| Compound | Space group | Functional | Result |
|---|---|---|---|
| Zn2PtO4 | Imma | r2SCAN | rms displacement of Zn along the a axis at 298 K 0.084 angstrom; rms displacement of Zn along the b axis at 298 K 0.073 angstrom; r.m.s. amplitude of thermal vibration of Zn along the c-axis at T = 298 K 0.080 angstrom; rms displacement of Pt along the a axis at 298 K 0.059 angstrom; rms displacement of Pt along the b axis at 298 K 0.048 angstrom; r.m.s. amplitude of thermal vibration of Pt along the c-axis at T = 298 K 0.055 angstrom |
| AgZn3(CO3)4 | C2 | r2SCAN | rms displacement of Ag along the a axis at 298 K 0.093 angstrom; rms displacement of Ag along the b axis at 298 K 0.103 angstrom; r.m.s. amplitude of thermal vibration of Ag along the c-axis at T = 298 K 0.087 angstrom; rms displacement of Zn along the a axis at 298 K 0.087 angstrom; rms displacement of Zn along the b axis at 298 K 0.085 angstrom; r.m.s. amplitude of thermal vibration of Zn along the c-axis at T = 298 K 0.085 angstrom |
| Y3SbO7 | P-1 | r2SCAN | rms displacement of O along the a axis at 298 K 0.074 angstrom; rms displacement of O along the b axis at 298 K 0.083 angstrom; r.m.s. amplitude of thermal vibration of O along the c-axis at T = 298 K 0.079 angstrom |
| ZrNbP | Pnma | r2SCAN | rms displacement of Zr along the a axis at 298 K 0.060 angstrom; rms displacement of Zr along the b axis at 298 K 0.057 angstrom; r.m.s. amplitude of thermal vibration of Zr along the c-axis at T = 298 K 0.061 angstrom; rms displacement of Nb along the a axis at 298 K 0.053 angstrom; rms displacement of Nb along the b axis at 298 K 0.056 angstrom; r.m.s. amplitude of thermal vibration of Nb along the c-axis at T = 298 K 0.050 angstrom |
| alpha-tantalum hemicarbide | P-3m1 | r2SCAN | r.m.s. amplitude of thermal vibration of Ta along the c-axis at T = 298 K 0.046 angstrom; u_rms of Ta perpendicular to c at 298 K 0.048 angstrom; r.m.s. amplitude of thermal vibration of C along the c-axis at T = 298 K 0.059 angstrom; u_rms of C perpendicular to c at 298 K 0.056 angstrom |
| VSF3 | P21/c | r2SCAN+U | rms displacement of V along the a axis at 298 K 0.108 angstrom; rms displacement of V along the b axis at 298 K 0.103 angstrom; r.m.s. amplitude of thermal vibration of V along the c-axis at T = 298 K 0.101 angstrom; rms displacement of S along the a axis at 298 K 0.124 angstrom; rms displacement of S along the b axis at 298 K 0.125 angstrom; r.m.s. amplitude of thermal vibration of S along the c-axis at T = 298 K 0.109 angstrom |
| sodium hexachlorohafnate (Na2HfCl6) | R-3 | r2SCAN+rVV10 | r.m.s. amplitude of thermal vibration of Na along the c-axis at T = 298 K 0.266 angstrom; u_rms of Na perpendicular to c at 298 K 0.148 angstrom; r.m.s. amplitude of thermal vibration of Hf along the c-axis at T = 298 K 0.144 angstrom; u_rms of Hf perpendicular to c at 298 K 0.125 angstrom; r.m.s. amplitude of thermal vibration of Cl along the c-axis at T = 298 K 0.166 angstrom; u_rms of Cl perpendicular to c at 298 K 0.160 angstrom |
| SrZnNi(PO4)2 | P-1 | r2SCAN+U | rms displacement of O along the a axis at 298 K 0.089 angstrom; rms displacement of O along the b axis at 298 K 0.094 angstrom; r.m.s. amplitude of thermal vibration of O along the c-axis at T = 298 K 0.094 angstrom |
| AgScTe2 | P-3m1 | r2SCAN+rVV10 | r.m.s. amplitude of thermal vibration of Ag along the c-axis at T = 298 K 0.146 angstrom; u_rms of Ag perpendicular to c at 298 K 0.167 angstrom; r.m.s. amplitude of thermal vibration of Sc along the c-axis at T = 298 K 0.106 angstrom; u_rms of Sc perpendicular to c at 298 K 0.108 angstrom; r.m.s. amplitude of thermal vibration of Te along the c-axis at T = 298 K 0.104 angstrom; u_rms of Te perpendicular to c at 298 K 0.098 angstrom |
| Ni(SCN)2 | C2/m | r2SCAN+rVV10 | rms displacement of Ni along the a axis at 298 K 0.087 angstrom; rms displacement of Ni along the b axis at 298 K 0.110 angstrom; r.m.s. amplitude of thermal vibration of Ni along the c-axis at T = 298 K 0.116 angstrom; rms displacement of C along the a axis at 298 K 0.091 angstrom; rms displacement of C along the b axis at 298 K 0.115 angstrom; r.m.s. amplitude of thermal vibration of C along the c-axis at T = 298 K 0.115 angstrom |
| LaCuMgS3 | P21/m | r2SCAN | rms displacement of La along the a axis at 298 K 0.089 angstrom; rms displacement of La along the b axis at 298 K 0.072 angstrom; r.m.s. amplitude of thermal vibration of La along the c-axis at T = 298 K 0.087 angstrom; rms displacement of Cu along the a axis at 298 K 0.126 angstrom; rms displacement of Cu along the b axis at 298 K 0.111 angstrom; r.m.s. amplitude of thermal vibration of Cu along the c-axis at T = 298 K 0.096 angstrom |
| inverse spinel magnesium indium oxide | Imma | r2SCAN | rms displacement of O along the a axis at 298 K 0.078 angstrom; rms displacement of O along the b axis at 298 K 0.076 angstrom; r.m.s. amplitude of thermal vibration of O along the c-axis at T = 298 K 0.076 angstrom |